Simulation summary

compound, case, functional, remark, result
interstitial O atom in the vicinity of the a-Al₂O₃/a-InGaZnO₄ interface, "1.5 Å inside amorphous InGaZnO₄ from interface 2, 1×Al + 1×O bonding in charge state 0, 1×Al + 2×In in charge state -2", TASK, one site in one model; a metastable level in HSE06; the glass itself may hold the carrier; includes a wider rearrangement of the stack; not converged with the cell's size; the same calculation in HSE06 missed its lab check, transition level above valence band of amorphous InGaZnO4 (-1/-2) 0.43 eV
C_O defect near the interface between amorphous SiO₂ and the amorphous InGaZnO₄ beneath it, distance from interface 2 into the amorphous InGaZnO₄: 6.7 Å, TASK, one site in one model; the glass itself may hold the carrier; includes a wider rearrangement of the stack; an unsure charge correction; its depth differs with its charge; the same calculation in HSE06 missed its lab check, transition level above valence band of amorphous InGaZnO4 (+6/+4) 1.72 eV